Computed values

GGA-PBEsol run on Cu8Mg4Ge4Te15Cl (space group #8) finished: shear modulus = 14 GPa, Young's modulus = 38 GPa